DFT results

r²SCAN+rVV10 gives P4/nmm ZrSiSe(001) on Fddd RuAl2(101) a shortest nearest-neighbour distance across the interface of 2.55 angstrom and an interfacial dipole energy of 0.393 eV.
r2SCAN meta-GGA gives Cu on a GaAs(001) substrate an interfacial energy σ of 1.27 J/m2.
r²SCAN+rVV10 with HSE06 band edges predicts that the AlGaN$_{2}$(100) [wurtzite (11-20)]/Ta$_{3}$N$_{5}$(110) heterojunction has a valence band lineup (film measured from the substrate) of -0.208 eV and a conduction band lineup (film measured from the substrate) of 1.95 eV.
r²SCAN+rVV10 with HSE06 band edges gives the BaSe(100)/WSe$_{2}$(0001) heterojunction a valence band lineup (film measured from the substrate) of -0.00895 eV and a conduction band lineup (film measured from the substrate) of 1.24 eV.
r²SCAN+rVV10 gives the Ag(111)–ML GaS interface a W$_{ad}$ (unrelaxed) of 0.437 J/m2, a vertical distance between the monolayer and the surface of 2.89 angstrom, a WF of the contact of 4.58 eV and an E$_{vac}$(with sheet) − E$_{vac}$(without sheet) of -0.544 eV.
r²SCAN+rVV10 predicts that Ag(100) grown on Sr$_{3}$Sn$_{2}$O$_{7}$(100) has a shortest nearest-neighbour distance across the interface of 2.45 angstrom and an interfacial dipole energy of 2.02 eV.
r²SCAN+rVV10 gives a Mo(110)/corundum-type Al$_{2}$O$_{3}$(01$\bar{1}$2) stack (remark: this method failed a lab check: a work of adhesion's change between two substrates) a work of separation W$_{sep}$ of 1.82 J/m2, a W$_{adh}$ (upper limit 2 × metal surface energy) of 1.82 J/m2 and an angle of contact of 117 degrees.
r²SCAN+rVV10 with HSE06 band edges gives the FeSi(110)/AgGaTe$_{2}$(110) heterojunction a valence band lineup (film measured from the substrate) of 0.0767 eV and a conduction band lineup (film measured from the substrate) of 0.474 eV.
r²SCAN+rVV10 with HSE06 band edges predicts that NdOBr(001) covered by Nb(100) (remark: this method failed a lab check: a barrier's change between two metals on one substrate; 4f levels left out) has an electron injection barrier of 1.22 eV and a hole injection barrier of 4.27 eV.
r²SCAN+rVV10 gives P63/mmc Mg(0001) on P63/mcm Hf5Si3(0001), fit 2 a work of separation W$_{sep}$ of 2.23 J/m2, a shortest nearest-neighbour distance across the interface of 2.73 angstrom and a Φ(film) − Φ(substrate) of 0.731 eV.
r²SCAN+rVV10 gives I4/mcm Mo2B(101) on Fm-3m Cu(111), fit 4 a work of separation W$_{sep}$ of 3.72 J/m2, a shortest nearest-neighbour distance across the interface of 2.15 angstrom and a Φ(film) − Φ(substrate) of -0.828 eV.
r2SCAN meta-GGA gives Hf3C2S (P63/mmc) (substrate: Al(111)) an ε$_{misfit}$ on Al(111) (best simple lattice match) of 16.0 %, an in-plane strain for the best match to the Al(111) substrate without symmetry breaking of 3.0 %, a lattice mismatch strain with Al(111) for the best simple match that retains symmetry of 16.0 % and a minimum matching area on Al(111) within 2% lattice mismatch of 90 Å².
r²SCAN+rVV10 with HSE06 band edges predicts that Sb$_{2}$S$_{3}$(100) covered by YSe(100) (remark: this method failed a lab check: a barrier's change between two metals on one substrate) has an electron injection barrier of 0.303 eV and a hole injection barrier of 1.48 eV.
r²SCAN+rVV10 gives Cs$_{2}$S(100) grown on Cu$_{2}$ZnSnS$_{4}$(001), lattice match 3 a shortest nearest-neighbour distance across the interface of 2.39 angstrom.
r²SCAN+rVV10 gives Ca$_{2}$Sn(100) grown on CaSO$_{4}$(010) a work of separation W$_{sep}$ of 0.667 J/m2, a shortest nearest-neighbour distance across the interface of 2.28 angstrom and an interfacial dipole energy of -0.0886 eV.
r²SCAN+rVV10 gives Ni$_{2}$Si(100) grown on PtS(101) (remark: this method failed a lab check: work of separation) a work of separation W$_{sep}$ of 2.30 J/m2.
r²SCAN+rVV10 gives a vertical BN/MoO$_{3}$ heterostructure of monolayers (remark: unreliable, as it has next to no gap) an interface binding energy of 12.4 meV/Å², a vertical distance between the layers of 2.91 angstrom and an interface dipole potential step of -1.12 eV.
a dielectric-dependent hybrid+SOC gives the SrZr$_{0.75}$Sn$_{0.25}$O$_{3}$/BaZrO$_{3}$ heterojunction, (001) orientation, at the in-plane lattice constant of SrZr$_{0.75}$Sn$_{0.25}$O$_{3}$ a valence band lineup (first layer measured from the second layer) of -0.160 eV, a calculated energy gap of the first layer of 6.24 eV and a calculated energy gap of the second layer of 5.30 eV.
r²SCAN+rVV10 predicts that BaMg$_{2}$As$_{2}$(10$\bar{1}$1) grown on Tm$_{2}$O$_{2}$S(01$\bar{1}$1) has a work of separation W$_{sep}$ of 0.796 J/m2, a shortest nearest-neighbour distance across the interface of 1.97 angstrom and an interfacial dipole energy of -0.277 eV.
r²SCAN+rVV10 with HSE06 band edges gives P-4m2 AlGaAs2(001) [zincblende (100)] on P21/m HfSe3(101), fit 2 a valence band lineup (film measured from the substrate) of 0.407 eV and a conduction band lineup (film measured from the substrate) of 1.33 eV.
r2SCAN meta-GGA gives Ga$_{4}$SiO$_{8}$ (C2/m) a cell volume per atom of 10.4 Å³ per atom.
HSE06+SOC gives the Si$_{0.71875}$Ge$_{0.21875}$Sn$_{0.0625}$/Ge heterojunction, (110) orientation, at the in-plane lattice constant of Ge a conduction band lineup (second layer measured from the first layer) of 0.238 eV, a valence band lineup (first layer measured from the second layer) of -0.392 eV, a calculated energy gap of the first layer of 0.870 eV and a calculated energy gap of the second layer of 0.716 eV.
HSE06 with r²SCAN's spin-orbit shift gives a vertical CH/WS$_{2}$ heterostructure of monolayers a calculated energy gap of the bottom layer of 2.04 eV and a calculated energy gap of the top layer of 4.32 eV.
r²SCAN+rVV10 with HSE06 band edges gives the hexagonal MoS$_{2}$(0001)/YCrO$_{3}$(110) heterojunction a valence band lineup (film measured from the substrate) of 0.500 eV and a conduction band lineup (film measured from the substrate) of -2.49 eV.
r²SCAN+rVV10 with HSE06 band edges gives the Zn$_{2}$SnO$_{4}$(001) [spinel (100)]/BaMgF$_{4}$(010) heterojunction a valence band lineup (film measured from the substrate) of 3.34 eV and a conduction band lineup (film measured from the substrate) of -3.31 eV.
r²SCAN+rVV10 with HSE06 band edges gives SrZn$_{2}$As$_{2}$(10$\bar{1}$1) covered by Ag(100) (remark: this method failed a lab check: a barrier's change between two metals on one substrate) an electron injection barrier of 0.721 eV and a hole injection barrier of 0.366 eV.
r2SCAN meta-GGA gives ZnUAs$_{2}$ (P4/nmm) a mass per unit volume of 9.25 g/cc, a decomposition energy ΔE$_{d}$ (compound minus competing phases) of 155 meV/atom, a crystal binding energy relative to isolated atoms of 3.73 eV atom⁻¹ and a total density of states (TDOS) at E$_{F}$ of 0.50 per eV per atom.
r²SCAN+rVV10 gives Ta2NbTe6 (C2/m) a ΔH$_{f}$ of -0.47 eV atom⁻¹.
r²SCAN+rVV10 with HSE06 band edges predicts that PtSe2 on HgI2 has a conduction band lineup (top layer measured from the bottom layer) of -0.223 eV.
HSE06 with r²SCAN's spin-orbit shift gives a vertical Sb$_{2}$Te$_{3}$/SnS$_{2}$ heterostructure of monolayers (remark: unreliable, as it has next to no gap) a calculated energy gap of the bottom layer of 2.46 eV and a calculated energy gap of the top layer of 0.718 eV.
r²SCAN+rVV10 with HSE06 band edges predicts that the Na$_{2}$S(111)/MoSe$_{2}$(0001) heterojunction, lattice match 2 has a valence band lineup (film measured from the substrate) of 0.232 eV and a conduction band lineup (film measured from the substrate) of 2.42 eV.
r²SCAN+rVV10 predicts that R3m NiS(11-20) on C2 Ni5Ge3(001) has a work of separation W$_{sep}$ of 2.15 J/m2, a shortest nearest-neighbour distance across the interface of 2.17 angstrom and a Φ(film) − Φ(substrate) of 0.935 eV.